First-principles data

formula & system & method & remark & result \\
\hline
F-terminated amorphous SiO2 (4.1 F nm⁻²) & O atom (in C2H4O; bonded to C, and to Si of the surface) of reacted MeCHO (inserted into a surface Si-O bond), at a coverage of 0.69/nm² & r²SCAN on r²SCAN+rVV10 geometries & one small patch, and a learned potential made the glass; the surface is metastable, as it has a lower form; other products may be lower & Bader charge of O (ground state) -1.41 e; Bader charge of O (with the core hole, counting its charge) -0.79 e; adsorbate's gain of Bader electrons with the core hole (which overstates the charge transfer) 0.26 \\
monoclinic hafnium oxide & Al(Hf), charge -1, atom: O with 3 Hf at 2.05 to 2.10 Å, 2.8 Å from the defect & r²SCAN & - & Bader charge of O (ground state) -1.31 e; change in the Bader charge of O (from the perfect crystal) 0.04 e \\